Simulation summary

Ti3FeCu2Al3 in P-62m | DFT-r2SCAN | imaginary part of the interband dielectric function at 3 eV 14 | imaginary part of the interband dielectric function at 5 eV 11